Computed values

Within optB88-vdW//rev-vdW-DF2, *O3 → *O2 + *O on Rh(111) predosed with chlorine to 4.0 atoms nm⁻² (1.01 nm² cell) (remark: the same calculation in rev-vdW-DF2 missed its lab check on clean surfaces' barriers; a stray imaginary mode, so a lower structure may lie near; any barrier to entering the layer is left out; no saddle was found on the path) is found to have an energy of the highest point on the proposed path relative to the gas-phase reactant of -2.49 eV.